crystal & space group & method & volume [Å³ per atom] \\
\hline
orthorhombic Fe$_2$Ni$_3$Al & Cmmm & r²SCAN & 11.5 \\
tetragonal FePd$_9$Ag$_2$ & P4/mmm & r²SCAN & 15.1 \\